Simulation summary

Within GGA-PBEsol, neutral N in an interstitial position in Ag3Al4 [I4/mmm, No. 139] (35-atom cell) is found to have a max. displacement of host atoms of 0.296 Å. Within r2SCAN meta-GGA, a neutral P interstitial in In4N3P [P-43m, No. 215] (32-atom cell) is found to have a max. displacement of host atoms of 1.160 Å. A neutral O vacancy (next to 1 Si) in Mg4SnSiO8 [F-43m] (28-atom cell) was studied in r2SCAN meta-GGA, where its max. displacement of host atoms equals 0.103 Å. A neutral C interstitial in PaN [Fm-3m] (32-atom cell) was studied in r2SCAN meta-GGA, where its max. displacement of host atoms equals 0.647 Å. Within GGA-PBE, a neutral O vacancy (site 2 of 4) in Li4SiO4 [P-1, No. 2] (54-atom cell) is found to have a max. displacement of host atoms of 0.170 Å. A neutral P interstitial in Al3PAs2 [Cm, No. 8] (36-atom cell) was studied in GGA-PBE, where its max. displacement of host atoms equals 1.114 Å. A neutral As interstitial in Al4PAs3 [Amm2, No. 38] (64-atom cell) was studied in GGA-PBEsol, where its max. displacement of host atoms equals 1.112 Å. Neutral Li in an interstitial position in InGa2AlO6 [Cm, No. 8] (30-atom cell) was studied in GGA-PBE, where its max. displacement of host atoms equals 0.390 Å. A neutral O interstitial in LaYSc2O6 [R3, No. 146] (30-atom cell) was studied in GGA-PBEsol, where its max. displacement of host atoms equals 0.273 Å. Within GGA-PBE, a neutral Hg interstitial in Hg2ZnS3 [P3m1, No. 156] (24-atom cell) is found to have a max. displacement of host atoms of 1.575 Å. Within GGA-PBE, a neutral N interstitial in B2 AuMg [Pm-3m] (32-atom cell) is found to have a max. displacement of host atoms of 0.564 Å. Within GGA-PBEsol, a neutral N interstitial in WGeSi [I4mm] (27-atom cell) is found to have a max. displacement of host atoms of 0.218 Å.